{"formula": "PdAu3", "sg": "I4/mmm, tetragonal", "xc": "r2SCAN", "bulk modulus [GPa]": 161}
{"formula": "InSn2Sb", "sg": "I-42d, tetragonal", "xc": "r²SCAN+rVV10", "bulk modulus [GPa]": 42}
{"formula": "Y3Ag", "sg": "Pnma, orthorhombic", "xc": "r²SCAN+rVV10", "bulk modulus [GPa]": 48}
{"formula": "NaNi4P2", "sg": "P42/mnm, tetragonal", "xc": "r2SCAN", "bulk modulus [GPa]": 158}
{"formula": "perovskite YTiO3", "sg": "Pnma, orthorhombic", "xc": "r²SCAN+U", "bulk modulus [GPa]": 188, "observed": "bulk modulus = 163 GPa (GdFeO3-type perovskite, isothermal, from high-pressure compression)"}
{"formula": "HfTiCN", "sg": "R3m", "xc": "r2SCAN", "bulk modulus [GPa]": 264}
{"formula": "Ti8O13", "sg": "C2/m", "xc": "r2SCAN", "bulk modulus [GPa]": 188}
{"formula": "O3-type NaCrO2", "xc": "r²SCAN+U", "bulk modulus [GPa]": 137}